Calculated properties

Formula & Space group & System & Theory & Remark & Result \\
\hline
cubic ZrN (zirconium mononitride) & Fm-3m & under a constant hydrostatic pressure of 8 GPa, in tension along [100], other stresses relaxed, stress and strain counted from the hydrostatic state & DFT-PBEsol & past the first instability in r2SCAN & Cauchy stress at 10% tensile strain 36.2 GPa; Cauchy stress at 12.5% tensile strain 37.7 GPa; Cauchy stress at 15% tensile strain 37.4 GPa; Cauchy stress at 17.5% tensile strain 36.6 GPa \\
MoSi2 & P6222 & C40 structure, in shear on (0001) along [-12-10], other stresses relaxed & RPBE & treated as a metal, though r2SCAN gives it a small gap & shear stress (true) at 1.4% applied shear strain 1.94 GPa; shear stress (true) at 3.5% applied shear strain 4.84 GPa; shear stress (true) at 7% applied shear strain 9.58 GPa; shear stress (true) at 10.5% applied shear strain 14.1 GPa; shear stress (true) at 14% applied shear strain 18.1 GPa; shear stress (true) at 17.5% applied shear strain 21.5 GPa \\
atomic Si adsorbed on Ni/Si-terminated NiSi(111) precovered with 13.0 O per nm² & - & 1.16 nm² cell & rev-vdW-DF2 & the surface itself rearranges; the layer rearranges into a lower form than its reference; the layer has a lower arrangement that the search missed; may include a further rebuilding of the surface & Bader charge on the adsorbate (net) 0.51 e; adsorption-induced work function change -0.10 eV; top harmonic vibrational frequency of the adsorbed species 335 1/cm \\
AlI3* dissociation into AlI2* and I* on Al-terminated Al3Ta(110) with 17.9 preadsorbed Ta atoms per nm² & - & 1.4 nm² cell & harmonic transition-state theory on rev-vdW-DF2 & this method missed its lab check on clean surfaces' barriers; may be too fast, as any rise to the separated fragments isn't counted; further bonds break past the saddle & log10 of the fraction of gas-phase collisions with the surface that lead to reaction at 300 °C 0.0 \\
HfZrO4 & Pc & Sc on Hf's site next to Y on Hf's site, polar orthorhombic phase, Hf and Zr in alternate (001) planes, charge -1, spin 1/2, about C1 symmetry, nucleus: O with 2 Zr at 2.05 to 2.17 Å and 1 Hf at 2.16 Å, 2.82 Å from the atom with the most spin & DFT-HSE06 & this charge is never the stable one & ¹⁷O HFC principal value A_ii (lowest in magnitude) -0.89 MHz; ¹⁷O principal hyperfine coupling constant (middle by magnitude) -1.03 MHz; ¹⁷O A-tensor eigenvalue of largest magnitude -8.59 MHz; core-polarisation term of the isotropic ¹⁷O HFCC 1.96 MHz \\
amorphous indium gallium zinc oxide with an atomic ratio of In:Ga:Zn = 4:1:1 & - & O atom (bonded to 4 In; 2.97 Å from the defect) at interstitial H (charge -1; as a hydroxyl; nearest metals In at 2.6 Å, In at 2.7 Å, In at 2.7 Å, In at 3.0 Å and In at 3.1 Å) & DFT-r2SCAN & not checked against measurements; a learned potential made the glass; it may ionize in a larger cell; metals trap two of the electrons, and in HSE06 such forms are almost never as stable as charge +1; without the cell's charged background, about 0.2 eV higher per unit of positive charge; with the core hole its sign may differ & O 1s binding energy shift in the initial-state approximation, relative to the O mean in the pristine film -0.39 eV; initial-state ΔBE(O 1s) vs. the same atom without the defect -0.08 eV \\
amorphous SrTiO3 & - & reaction Ti-O + NH3 → Ti-NH2 + H-O of one molecule with one Ti-O bond, mean over 3 typical bonds & PBE0-D3(BJ) on r²SCAN+rVV10 geometries & barely checked against measurements; a learned potential made the glass; probably about 0.2 eV too low, to judge by coupled cluster on molecules; the search is unsure in glasses with a metal; at some sites the attacked bond doesn't fully break & transition state energy E_TS (referenced to the free gas and pristine glass) 1.78 eV \\
thermal ALD of Mo on Mo(111) from MoO2I2, then SiH4 & - & doses: 10 Pa for 2 s then 100 Pa for 10 s, with 5 s purges & a mean-field microkinetic model on optB88-vdW//rev-vdW-DF2 (worse than guessing on published processes) & this model missed its lab check; a real surface may go on oxidising; no growth of Mo, with solid SiO2 favoured; that may be false, as this functional puts deposition too far uphill & net growth per cycle of molybdenum at a deposition temperature of 100 °C 0.00 atoms/nm²; net growth per cycle of molybdenum at a deposition temperature of 200 °C 0.00 atoms/nm² \\
GaN (gallium(III) nitride) & - & lithium-zinc pair (Li_Ga–Zn_Ga), net spin 1 μB at charge 0 and 2 μB at charge -1, in a metastable form at charge -1 & HISS & such barriers missed their lab check, and real ones can be far lower & classical electron capture barrier at charge 0 from the configuration coordinate diagram 0.03 eV; electron capture barrier from Marcus theory (initial charge state 0) 0.03 eV; E_b (Marcus), hole capture, q = -1 1.09 eV \\
α-aluminum oxide & - & palladium at the aluminum position (Pd_Al), charge 0, spin 1/2, about C1 symmetry, nucleus: Pd with 6 O at 1.98 to 2.14 Å, part of the defect and with the most spin & PBEsol on HSE06 geometries & - & net unpaired spin inside the atomic Voronoi polyhedron 0.562 electrons \\
AlN (aluminum nitride) & - & beryllium-titanium pair (Be_Al–Ti_Al), charge -1, spin 1/2, about Cs symmetry, nucleus: Ti with 5 N at 1.91 to 2.74 Å, part of the defect and with the most spin & PBEsol on HSE06 geometries & not checked against measurements & e²qQ/h of ⁴⁷Ti 27.5 MHz \\
the aqueous cleavage of the B-O bond of BF2-OSi(OH)3 (a cluster model of borosilicate glass) by water (helped by NH3) & - & 3 further explicit waters, etchant at 1 mol/L, associative path & B3LYP-D4/C-PCM & this method missed its lab check; rough, as its top isn't a saddle & Gibbs free energy increase at 25 °C between the two points that define the ωB97M-V barrier 81.6 kJ/mol \\
the reaction Ni(CH2CHCH2)(Cp)* → Ni(CH2CHCH)(Cp)* + H* on Al/Ni-terminated NiAl(110) precovered with 22.4 Ni per nm² & - & 0.94 nm² cell & optB88-vdW//rev-vdW-DF2 & the same calculation in rev-vdW-DF2 missed its lab check on clean surfaces' barriers; the surface itself rearranges; the layer rearranges into a higher form than its reference, and a lower one may exist; the clean surface was searched harder than the layer; only an estimate, as no saddle converged; it binds differently on the clean surface & change in transition-state energy from the clean surface, with both energies relative to the gas -3.01 eV \\
monoclinic hafnia & P2_1/c & lanthanum-tin pair (La_Hf–Sn_Hf), charge 0, spin 1/2, about C1 symmetry, nucleus: La with 7 O at 2.23 to 2.48 Å, part of the defect, 4.45 Å from the atom with the most spin & PBEsol on HSE06 geometries & the isotropic part lacks core polarization & ¹³⁹La Fermi contact hyperfine coupling 79.9 MHz; lanthanum-139 axial hyperfine parameter b (with A∥ = a + 2b) 30.6 MHz \\
interstitial Ni in amorphous In2O3 & - & Fermi level at mid-gap & DFT-r2SCAN & not checked against measurements; a learned potential made the glass & thermodynamically stable charge state 3 e \\
orthorhombic Ni2Si (dinickel silicide) & Pnma & argon in an interstitial position (Ar_i), another low site, Ar takes a site of Si and pushes that atom out, Ar next to 10 Ni and 1 Si, host Si/Ni displaced off the lattice sites, 0.21 Å from the nearest ideal Si site & PBEsol on rescaled r²SCAN geometries & not checked against measurements; the whole cell distorts with the interstitial, so it may depend much on the cell's size; the small cell strains the interstitial, raising its energy & ΔE above r2SCAN's most stable configuration (Ar with 9 Ni and 1 Si nearest neighbours, host Si and Ni off their lattice sites), no ZPE -0.10 eV \\